Calculated properties

Crystal & System & Method & Remark & Result \\
\hline
Ge(100)-p(2×2) (clean, buckled dimers) & N atom (bonded to 2 C and Si, and to Ge of the surface; one of 2 alike) of intact adsorbed SiH(NMe2)3, adsorbed at an areal density of 0.78/nm² & r²SCAN+rVV10 & - & shortest bond length N-C 1.48 Å; longest bond length N-C 1.49 Å; bond length N-Si 1.81 Å; bond length N-Ge (to the surface) 2.19 Å; height above the adsorbate-free surface's top heavy atom 1.3 Å \\
HfO₂(001) (monoclinic, clean surface) & N atom (bonded to 2 C and Si, and to Hf of the surface) of intact adsorbed SiMe2(NMe2)2, adsorbed at an areal density of 0.95/nm² & r²SCAN+rVV10 & the surface is metastable, as it has a lower form; a bond of the surface opens & shortest bond length N-C 1.49 Å; longest bond length N-C 1.50 Å; bond length N-Si 1.84 Å; bond length N-Hf (to the surface) 2.32 Å; height above the adsorbate-free surface's top heavy atom 1.4 Å \\